DFT results

compound & space group & case & theory & remark & magnetic moment [μ_B/atom] \\
\hline
Mg$_{2}$GdPt$_{9}$ & No. 166 & with the lattice vectors of Mg$_{2}$GdNi$_{9}$ & PBEsol+SOC & doubtful & 0.57 \\